At the HSE06 level, an osmium substitutional on zinc (OsZn) in wurtzite ZnO in P63mc (charge +1, spin 3/2, about Cs symmetry, nucleus: Zn with 4 O at 1.95 to 1.97 Å, 3.53 Å from the atom with the most spin, mean of 2 alike) (remark: the ground state is unsure; the isotropic part lacks core polarization) shows a ⁶⁷Zn HFC tensor eigenvalue of least magnitude of 2.64 MHz, a ⁶⁷Zn HFC tensor eigenvalue of intermediate magnitude of 2.99 MHz and a ⁶⁷Zn A-tensor principal value (largest by magnitude) of 3.50 MHz.